r2SCAN meta-GGA gives a Si_{B} center in Li2AlBS4 [I-4, no. 82] (on 1 of 8 sublattice sites) a substitution energy of 1.47 eV. r2SCAN+rVV10 gives a Bi_{Te} center in BeCu2SnTe4 [I-4, no. 82] (on 1 of 16 sublattice sites) a substitution energy of 1.29 eV. r2SCAN+SOC gives Bi substituting for Sn (site 2 of 3) in Sn2Si3 [I-4m2] (1 in 12) a substitution energy of 1.29 eV. HSE06 hybrid DFT predicts that a Sn_{Ge} center (4-fold site) in Ca2PtGe2 [C2/m, no. 12] (on 1 of 12 sublattice sites) has a substitution energy of 0.04 eV. MACE-MPA-0 (machine-learned potential) gives a Cu_{Ta} center (site 2 of 2) in TaSe3 [P21/m, no. 11] (on 1 of 8 sublattice sites) (remark: doubtful: it includes the strain energy of another functional's geometry) a substitution energy of 3.20 eV. r2SCAN meta-GGA predicts that Bi substituting for Te (next to 1 Cd, 1 Pb and 4 Sn) in Pb2CdSnTe4 [P4mm] (1 in 16) has a substitution energy of 1.11 eV. HSE06 hybrid DFT gives an Al_{Mg} center in D019 Mg3Y [P63/mmc, no. 194] (on 1 of 18 sublattice sites) a substitution energy of -0.53 eV. DFT (PBEsol) predicts that Sn substituting for As (next to 1 Al and 3 Ga) in InGaAlAs3 [P3m1] (1 in 12) has a substitution energy of 1.40 eV. rVV10 predicts that a Re_{Bi} center in tetradymite-type Bi2Te2Se [R-3m, no. 166] (on 1 of 14 sublattice sites) (remark: doubtful: the cell isn't fully relaxed) has a substitution energy of 2.55 eV. MACE-MPA-0 (machine-learned potential) predicts that a Zn_{Al} center in RhPt2CuAl8 [P422, no. 89] (on 1 of 16 sublattice sites) has a substitution energy of 0.53 eV. r2SCAN meta-GGA gives an Y_{Mo} center in D019 MoCo3 (on 1 of 6 sublattice sites) (remark: doubtful: it includes the strain energy of another functional's geometry) a substitution energy of 0.81 eV. vdW-DF-C09 gives an In_{Zn} center (next to 4 Ir and 6 Zn) in LaIr4Zn8 [C2/m, no. 12] (on 1 of 16 sublattice sites) (remark: doubtful: it includes the strain energy of another functional's geometry) a substitution energy of 0.59 eV. r2SCAN meta-GGA predicts that a W_{Ti} center in NiAs-type TiSe [P63/mmc, no. 194] (on 1 of 18 sublattice sites) has a substitution energy of 3.20 eV. PET-OMat-S (machine-learned potential) gives an Al_{Zn} center (12-fold site) in YPd4Zn8 [C2/m, no. 12] (on 1 of 16 sublattice sites) a substitution energy of -0.44 eV. r2SCAN+D4 predicts that a Li_{Hg} center in Mg3Cd2HgS6 [P3m1, no. 156] (on 1 of 4 sublattice sites) has a substitution energy of -1.03 eV. r2SCAN meta-GGA predicts that an In_{Ga} center in LaRh2GaGe [I4mm, no. 107] (on 1 of 5 sublattice sites) has a substitution energy of 0.89 eV. PET-OMat-S (machine-learned potential) predicts that an Au_{Cu} center in Nb2Ni9Cu [P4/mmm, no. 123] (on 1 of 4 sublattice sites) has a substitution energy of 0.29 eV. r2SCAN+SOC predicts that a Bi_{As} center in BaNbNiAs2 [I-4m2, no. 119] (on 1 of 10 sublattice sites) (remark: doubtful: it includes the strain energy of another functional's geometry) has a substitution energy of 1.78 eV. DFT (PBEsol) predicts that Co substituting for Ru in LiLa2RuO6 [C2/m] (1 in 4) (remark: not the ground state) has a substitution energy of 0.53 eV. AM05 predicts that a Hg_{Ga} center (9-fold site) in YPd6Ga4 [P-6m2, no. 187] (on 1 of 12 sublattice sites) (remark: doubtful: it includes the strain energy of another functional's geometry) has a substitution energy of 2.20 eV. SCAN predicts that a Cd_{Al} center in InAl2 [P-3m1, no. 164] (on 1 of 18 sublattice sites) (remark: doubtful: it includes the strain energy of another functional's geometry) has a substitution energy of 0.06 eV. PET-OMAD-S (machine-learned potential) gives a Na_{In} center in Nb3In [Pm-3n, no. 223] (on 1 of 8 sublattice sites) a substitution energy of 3.28 eV. r2SCAN meta-GGA predicts that an Ag_{Mg} center in SrMgAl4 [P-3m1, no. 164] (on 1 of 9 sublattice sites) has a substitution energy of 0.56 eV. r2SCAN meta-GGA predicts that Ag substituting for Au in Nb6RuAu [Pm-3] (1 in 4) has a substitution energy of 1.33 eV.